Simulation summary

DFT-r2SCAN predicts that Ce3Sn (space group Pm-3m) has an average net Bader charge per Ce atom of 0.59 e and an average net Bader charge per Sn atom of -1.77 e.
DFT-r2SCAN predicts that CuPt$_{4}$S$_{8}$ (space group R$\bar{3}$m) has a calculated energy gap including spin-orbit interaction of 0.00 eV.